DFT results

Formula  Case  Functional  Remark  Result
clean TiO2-terminated tetragonal SrTiO3(001) surface after substitution of 2.5 O nm⁻² by 2 F each  1.21 nm² cell  r2SCAN+rVV10  -  Bader charge averaged over added F bonded to 2 Sr and 2 Ti -0.81 e; F–Sr bond length averaged over added F with 2 Sr and 2 Ti neighbours 2.593 Å; F–Ti bond length averaged over added F with 2 Sr and 2 Ti neighbours 2.152 Å
product complex of the gas-phase reaction CoCp(CO)2 + SiF(OSiH3)3 → CoF(CO)2 + Si(OSiH3)3(cyclo[CHCHCHCHCH])  singlet; second reactant: a molecular model of a fluoride; surface modeled: silica  ωB97X-D3(BJ)  -  entropy change from the isolated reactants at 298 K and 1 bar -224.6 J/(mol K); d(Co–Si) of the additional bond between the reactants 2.76 Å; Mayer bond order of the additional Co–Si bond between the two reactants 0.22; d(Co–H) of the additional bond between the reactants 1.69 Å; Mayer bond order of the additional Co–H bond between the two reactants 0.28; net Hirshfeld charge on the first reactant moiety 0.21 e
amorphous oxide of In and Ga in the atomic ratio 1:1  In atom (bonded to 6 O; 3.99 Å from the defect) at interstitial H (charge -1; as H on metal; nearest metals Ga at 1.7 Å, In at 1.9 Å, Ga at 2.9 Å, Ga at 3.0 Å and In at 3.5 Å)  DFT-r2SCAN  not checked against measurements; a learned potential made the glass; usually not the lowest form at this charge; without the cell's charged background, about 0.2 eV higher per unit of positive charge; with the core hole its sign may differ  In 1s binding energy shift without final-state effects, relative to the In average in the defect-free film -0.25 eV; initial-state ΔBE(In 1s) vs. the same atom without the defect -0.03 eV
amorphous SiO2 with 4.1 OH per nm²  band of the umbrella of CH3 bonded to O (one mode per cell) at the reacting site after the step O-H* + SiMe3(OMe) → O-SiMe2(OMe)* + CH4, 1.5 nm² cell  r2SCAN+rVV10  such values missed their lab check in r2SCAN+rVV10; one small patch, and a learned potential made the glass; the product may have lower forms  harm. freq. 1471 1/cm